| Formula | System | Theory | Remark | Result |
|---|---|---|---|---|
| gaseous VO(OH) | name: hydroxooxovanadium | ωB97M-V//ωB97X-D3(BJ) | - | change in the cation's energy on relaxing from the neutral's geometry -0.69 eV; change in the anion's energy on relaxing from the neutral's geometry -0.16 eV |
| amorphous SiO2 with 4.1 OH per nm² | reaction O-[C5H13O2Si]* + Hf(NMe2)4 → O-Hf(NMe2)3* + [C5H13O2Si]NMe2 (Hf(NMe2)4 = tetrakis(dimethylamido)hafnium) at a full inhibitor layer of trimethoxy(propyl)silane (bound by Si(nPr)(OMe)3 + H* → SiC5H13O2* + CH4O; 2.8 per nm²), less one molecule per cell,, 1.45 nm² cell | r2SCAN+rVV10 | an unconfirmed saddle; one patch of a glass that a learned potential made; the slab has a lower form | Bader charge of the reacting O atom at the transition state -1.62 e; Bader charge of the reacting Si atom at the transition state 3.15 e; Bader charge of the reacting Hf atom at the transition state 2.47 e; Bader charge of the reacting N atom at the transition state -1.48 e |